Computed values

bare W(110), ordered monolayer of the carboxylic acid C19H38O2 (R-COOH → RCOO* + ½ H2, R = octadecyl), 4.04 molecules per nm², 2 per cell / rev-vdW-DF2 (remark: this kind of calculation missed its lab check; such changes were mostly too negative) / work function shift relative to the uncoated surface -2.00 eV
bare Cu2O(111), ordered monolayer of the amine C4H11N (R-NH2 → RNH2*, R = butyl), 3.23 molecules per nm², 1 per cell / BEEF-vdW on rev-vdW-DF2 geometries (remark: this kind of calculation missed its lab check; such changes were mostly too negative; a non-stoichiometric surface may be more stable; includes a rearrangement of the surface) / coating-induced vacuum level shift without band bending -2.42 eV
bare TiN(100), ordered monolayer of the thiol C10H5F17S (R-SH → RS* + ½ H2, R = 1H,1H,2H,2H-perfluorodecyl), 2.8 molecules per nm², 1 per cell / rev-vdW-DF2 (remark: this kind of calculation missed its lab check; such changes were mostly too negative) / work function shift relative to the uncoated surface 1.51 eV
bare Cu(111) surface, ordered monolayer of the alkyne C8H6 (R-C≡CH → RCC* + ½ H2, R = phenyl), Γ = 4.55 molecules nm⁻², 2/cell / BEEF-vdW on rev-vdW-DF2 geometries (remark: this kind of calculation missed its lab check; such changes were mostly too negative) / work function shift relative to the uncoated surface -1.64 eV
HfO2(001) (monoclinic, clean surface), ordered monolayer of the phosphonic acid C12H11O3P (R-PO(OH)2 → RPO3H* + H*, R = biphenyl-4-yl, H* on a surface anion), Γ = 2.53 molecules nm⁻², 2/cell / optB88-vdW on rev-vdW-DF2 geometries (remark: this kind of calculation missed its lab check; such changes were mostly too negative; protons moved, so the layer isn't quite the equation's product; includes a rearrangement of the surface) / coating-induced vacuum level shift without band bending -0.97 eV
bare Ru(0001) surface, ordered monolayer of the phosphonic acid C6H7O3P (R-PO(OH)2 → RPO3H* + ½ H2, R = phenyl), Γ = 3.17 molecules nm⁻², 1/cell / BEEF-vdW on rev-vdW-DF2 geometries (remark: this kind of calculation missed its lab check; such changes were mostly too negative) / work function shift relative to the uncoated surface -2.30 eV
bare anatase TiO2(101), ordered monolayer of the alcohol C8H18O (R-OH → RO* + H*, R = octyl, H* on a surface anion), 2.58 molecules per nm², 1 per cell / rev-vdW-DF2 (remark: this kind of calculation missed its lab check; such changes were mostly too negative; protons moved, so the layer isn't quite the equation's product) / coating-induced vacuum level shift without band bending -1.34 eV
clean alpha-Al2O3 (0001), ordered monolayer of the sulfonic acid C18H38O3S (R-SO3H → RSO3* + H*, R = octadecyl, H* on a surface anion), Γ = 2.56 molecules nm⁻², 1/cell / rev-vdW-DF2 (remark: this kind of calculation missed its lab check; such changes were mostly too negative) / coating-induced vacuum level shift without band bending -0.27 eV
WO3(001) (monoclinic, clean surface), ordered monolayer of the thiol C8H18S (R-SH → RS* + H*, R = octyl, H* on a surface anion), Γ = 3.69 molecules nm⁻², 2/cell / BEEF-vdW on rev-vdW-DF2 geometries (remark: this kind of calculation missed its lab check; such changes were mostly too negative; protons moved, so the layer isn't quite the equation's product) / coating-induced vacuum level shift without band bending -1.84 eV